Computed values

Within HISS, the (001) surface of LiBeN (space group P21/c) (7.1 Å film) is found to have an ionization energy of 5.9 eV. the (110) Cs₃BP₂ surface (space group C2/c, No. 15) (13.2 Å film) was studied in PBEsol, where its ionization energy equals 2.5 eV. Within HSE06, the (101̄0) LiTiTe₂ surface (space group P3̄m1, No. 164) (10.1 Å film) is found to have an ionization energy of 5.4 eV. the (110) ZrGeO₄ surface (space group I4₁/amd, No. 141) (7.1 Å film) was studied in AM05, where its ionization energy equals 7.4 eV.